Calculated properties

| compound | symmetry | system | theory | result |
|---|---|---|---|---|
| CrGeS<sub>3</sub> | No. 11 | at a temperature of 300 K | r2SCAN+rVV10 | median group velocity v<sub>g</sub> of the heat carriers in the most thermally resistive direction 1.7 km s⁻¹; median heat-carrier lifetime in the least thermally conductive direction 51 ps |
| B2 MnNi | Pm-3m | - | DFT-PBEsol | room-temperature resistivity 3.2 μΩ cm |